First-principles data

1. CsCu4S3 (P4/mmm), Ni substituting for Cu, 1 in 16: PBEsol density of states within about 0.4 eV of the Fermi level 0.518 states/eV per atom, spin polarisation near the Fermi level -2.21 %, net spin moment of the cell 0.571 μB, largest spin moment on one atom 0.261 μB